First-principles data

* monoclinic Co1 O4 Te1 [#14]: r²SCAN+U largest atomic moment 2.62 μB, magnetisation 0.00 T, lead of parallel spins over the best other order -12 meV per magnetic atom
* tetragonal Si1 V1 Y1 [#129]: r2SCAN net moment 0.2 μB per atom
* tetragonal ditungsten boride (W2B) [#140], (001) slab: PBEsol work function 5.1 eV
* orthorhombic In2 O5 Ru1 [#62]: r2SCAN density 6.86 g/cm³, energy above competing phases 239 meV/atom, cohesive energy 4.53 eV/atom
* orthorhombic Ca1 Ir2 O5 [#62]: r2SCAN (remark: the magnetic order is undecided) largest atomic moment 0.32 μB, magnetisation 0.00 T, size of the spin polarisation at Fermi level 0.00 %, lead of parallel spins over the best other order -1 meV per magnetic atom
* tetragonal Cu1 S4 Sb1 Ti1 [#122]: r²SCAN+rVV10 volume 20 Å³ per atom
* monoclinic B4 Lu2 O9 [#7]: r2SCAN energy of formation -3.0 eV per atom
* tetragonal Cl4 Cu1 K2 [#136]: r²SCAN+U largest atomic moment 0.55 μB, magnetisation 0.00 T, lead of parallel spins over the best other order -6 meV per magnetic atom
* Zr5Os3C [P4/mmm]: r2SCAN shear modulus 96 GPa, Young's modulus 249 GPa
* triclinic Cl1 P2 S12 Sc1 Si1 Zr2 [#2]: r²SCAN+rVV10 shear modulus 10 GPa, Young's modulus 26 GPa
* orthorhombic Bi1 Ir1 O3 [#63]: r²SCAN+rVV10 energy of formation -1.0 eV per atom
* Ta2Fe3Ge [P63/mmc]: r2SCAN largest atomic moment 2.28 μB, magnetisation 0.00 T, size of the spin polarisation at Fermi level 0.00 %, lead of parallel spins over the best other order -17 meV per magnetic atom